- Hf2ZrNiSi4 (Pm, #6), uniaxial strain ∥ [010]: +2%, transverse dimensions constant: MS2 density of states within about 0.2 eV of the Fermi level 0.478 states/eV per atom